When HF-mediated Si–O bond scission in the SiO₂ model cluster SiF₃-OSi(OH)₃ in water (4 further explicit waters, etchant at 1 mol/L, associative path) is calculated with ωB97M-V/C-PCM//B3LYP-D4 (remark: this method missed its lab check; the change with temperature is unreliable), the log10 of the Eyring rate per bond in s⁻¹ (80 °C, 1 mol/L of etchant) is 5.8.
When B–O bond breaking by HF₂⁻(aq) in the B(OH)₂-OSi(OH)₃ cluster model of borosilicate glass (6 further explicit waters, etchant at 1 mol/L, associative path) is calculated with LC-ωPBE-D3(BJ)/SMD//B3LYP-D4 (remark: this method missed its lab check; the change with temperature is unreliable), the log10 of the Eyring rate per bond in s⁻¹ (80 °C, 1 mol/L of etchant) is 6.0.
When H₃PO₄-mediated In–O bond scission in the In₂O₃ model cluster InCl₂(H₂O)-OIn(OH)₂(H₂O) in water (3 further explicit waters, etchant at 1 mol/L, a path on which the metal first binds the new group) is calculated with ωB97M-V/C-PCM//B3LYP-D4 (remark: this method missed its lab check; the change with temperature is unreliable; the metal has fewer neighbors than in many solids, so may react far more easily than its film; the metal may hold too few waters; ωB97M-V's barriers on metals are below measured ones; forms with a further bridge, which can be much lower, were left out), the log10 of the Eyring rate per bond in s⁻¹ (80 °C, 1 mol/L of etchant) is 6.4 and the log10 of the Eyring rate per bond in s⁻¹ (160 °C, 1 mol/L of etchant) is 7.5.
We ran PBE0-D3(BJ)/SMD//B3LYP-D4 on H₃PO₄-mediated W–O bond scission in the WO₃ model cluster WO₂(OH)-OWO₂OH in water (1 further explicit water, etchant at 1 mol/L, a path on which the metal first binds the new group) (remark: this method missed its lab check; the change with temperature is unreliable; the metal has fewer neighbors than in many solids, so may react far more easily than its film; the metal may hold too few waters; ωB97M-V's barriers on metals are below measured ones; forms with a further bridge, which can be much lower, were left out) and found that its log10 of the Eyring rate per bond in s⁻¹ (80 °C, 1 mol/L of etchant) is 7.6 and its log10 of the Eyring rate per bond in s⁻¹ (160 °C, 1 mol/L of etchant) is 8.6.
We ran ωB97M-V/C-PCM//B3LYP-D4 on H₃PO₄-mediated hydrolytic cleavage of the Si–Si bond of the silicon model cluster SiHF₂-SiH₃ in water (3 further explicit waters, etchant at 1 mol/L, associative path) (remark: this method missed its lab check; the change with temperature is unreliable) and found that its log10 of the Eyring rate per bond in s⁻¹ (80 °C, 1 mol/L of etchant) is -5.2 and its log10 of the Eyring rate per bond in s⁻¹ (160 °C, 1 mol/L of etchant) is -3.7.
When the aqueous cleavage of the Nb-N bond of NbO(OH)2-NHNbO(OH)2 (a cluster model of the oxidised surface of a nitride of Nb) by acid hydrolysis with H3O⁺ (3 further explicit waters, etchant at 1 mol/L, hydrolysis) is calculated with PBE0-D3(BJ)/SMD//B3LYP-D4 (remark: this method missed its lab check; the change with temperature is unreliable; the metal has fewer neighbors than in many solids, so may react far more easily than its film; the metal may hold too few waters; ωB97M-V's barriers on metals are below measured ones; forms with a further bridge, which can be much lower, were left out), the log10 of the Eyring rate per bond in s⁻¹ (80 °C, 1 mol/L of etchant) is 9.8 and the log10 of the Eyring rate per bond in s⁻¹ (160 °C, 1 mol/L of etchant) is 10.6.
When hydrolysis of the Si–Ge bond in the SiGe cluster model SiF₃-Ge(SiH₃)₃ by H2O in aqueous solution (3 further explicit waters, in pure water, associative path) is calculated with ωB97M-V/C-PCM//B3LYP-D4 (remark: this method missed its lab check; the change with temperature is unreliable; ωB97M-V's barriers for Ge and SiGe are far above those from measured etch rates), the log10 of the Eyring rate per bond in s⁻¹ (80 °C, in pure water) is 0.1 and the log10 of the Eyring rate per bond in s⁻¹ (160 °C, in pure water) is 0.9.
When hydrolysis of the Ge–O bond in the GeO₂ cluster model Ge(OH)₃-OGe(OH)₃ by H2O in aqueous solution (4 further explicit waters, in pure water, associative path) is calculated with ωB97M-V/C-PCM//B3LYP-D4 (remark: this method missed its lab check; the change with temperature is unreliable), the log10 of the Eyring rate per bond in s⁻¹ (80 °C, in pure water) is 2.1 and the log10 of the Eyring rate per bond in s⁻¹ (160 °C, in pure water) is 1.7.